Calculated properties

Crystal; Space group; Case; Functional; Result
hexagonal La3MnAlS7; P63; -; DFT-r2SCAN; "a-axis CTE at 300 K 11.0 ppm/K; αb (300 K) 11.0 ppm/K; linear thermal expansion coefficient along the c axis at 300 K 10.1 ppm/K"
monoclinic SrCaS6; C2; holes; r²SCAN + SOC; "highest power factor normalised by the relaxation time at 300 K 3.6 ×10¹⁰ W/(m K² s); highest power factor normalised by the relaxation time at 600 K 9.9 ×10¹⁰ W/(m K² s); highest power factor normalised by the relaxation time at 900 K 17 ×10¹⁰ W/(m K² s)"
hexagonal tungsten sulfoselenide; P-6m2; temperature: 600 K; r²SCAN+rVV10; "median vg of heat-carrying phonons along the direction of lowest κ 1.3 km/s; median lifetime of heat-carrying phonons along the direction of lowest thermal conductivity 42 ps"
tetragonal Mg2SnSiP4; I-4; -; DFT-r2SCAN; "ordinary refractive index 2.791; refractive index for polarisation parallel to the c-axis 2.882"